DFT results

According to HSE06 hybrid DFT, Bi substituting for Te (next to 2 Hf and 1 Zr) in a sheet of HfZrS2Te2 (12.5% Bi) (remark: doubtful) has a work function φ of 5.15 eV.

At the r2SCAN meta-GGA level, the (001) surface of Sc6FeZn5 (Immm) (13.7 Å film) shows a work function φ of 3.81 eV.

According to N12, the (0 1 0) surface plane of intermetallic Rh5Sn (Cmmm) (t_film = 11.6 Å) has a work function φ of 4.61 eV.

At the GGA-PBEsol level, the (1 1 0) surface plane of intermetallic Fe2CoPt2Ni (P4mm) (t_film = 3.7 Å) shows a work function φ of 5.02 eV.

At the HSE06 hybrid DFT level, the (100) surface of WCoPt2 (I4/mmm) (5.7 Å film) shows a work function φ of 5.23 eV.

According to HSE12s, the (11-20) surface plane of indium gallium nitride (In3GaN4) (R-3m) (t_film = 6.4 Å) (remark: doubtful) has a work function φ of 5.00 eV.

At the HSE06 hybrid DFT level, a (100) film of VRh8 (about 8 Å thick ({110} on the underlying cubic axes)) shows a work function φ of 4.27 eV.

According to DFT-LDA, the (11-20) surface of CsNa5Bi2 (P3m1) (8.2 Å film) has a work function φ of 2.54 eV.

At the r2SCAN meta-GGA level, the (110) surface of Sc5PtIn4 (P4/mmm) (9.2 Å film) shows a work function φ of 3.75 eV.

At the r2SCAN meta-GGA level, the (1 1 0) surface plane of intermetallic Mg3AgCu2 (P4/mmm) (t_film = 6.6 Å) shows a work function φ of 3.97 eV.

According to GGA-PBEsol, the (1 0 0) surface plane of intermetallic MnCoGa (I4mm) (t_film = 7.4 Å) has a work function φ of 4.04 eV.

According to HSE06 hybrid DFT, the (10-11) surface of AlB2-type MgB2 (P6/mmm) (8.5 Å film) has a work function φ of 3.39 eV.

At the HSE06 hybrid DFT level, the (10-10) surface plane of hafnium niobium carbide (HfNb2C3) (P-3m1) (t_film = 8.3 Å) shows a work function φ of 4.28 eV.

At the r2SCAN meta-GGA level, the (1 1 0) surface plane of half-Heusler GdPdBi (t_film = 11.8 Å) shows a work function φ of 3.63 eV.

At the DFT-LDA level, a slab model of the (010) surface of platinum boride (Pt2B) (around 8 Å in thickness) shows a work function φ of 5.37 eV.

At the mBEEF level, the (100) surface of Sc2Cu2Zn (P4/mbm) (3.5 Å film) shows a work function φ of 3.44 eV.

According to r2SCAN+SOC, the (10-10) surface plane of TaAs (tantalum arsenide) (P6_3/mmc) (t_film = 8.7 Å) has a work function φ of 4.40 eV.

At the GGA-PBEsol level, the (1 1 0) surface plane of intermetallic TaPd2Zn (P4/mmm) (t_film = 4.0 Å) shows a work function φ of 4.47 eV.

At the r2SCAN meta-GGA level, a (100) film of BaSr8Ca4 (about 7 Å thick (on the ordered crystal's own axes), with Na for the outermost Ca) shows a work function φ of 2.56 eV.

According to GGA-PBEsol, the (1 1 0) surface plane of intermetallic Ti2Ni2AlBi (I-42d) (t_film = 8.3 Å) has a work function φ of 4.10 eV.

According to BEEF-vdW, the (10-10) surface plane of intermetallic Sc3RuRh2Ga3 (P-62m) (t_film = 12.6 Å) has a work function φ of 4.06 eV.

At the rVV10 level, a freestanding sheet of platinum selenide (PtSe4) (P2_1/c) (number of layers: 2) shows a work function φ of 5.10 eV.

At the r2SCAN meta-GGA level, the (100) surface of Mg2Si (P4/nmm) (10.3 Å film) shows a work function φ of 3.82 eV.

According to r2SCAN+D3(BJ), the (101) surface of TiRu3Al2 (P4/mmm) (11.4 Å film) has a work function φ of 4.20 eV.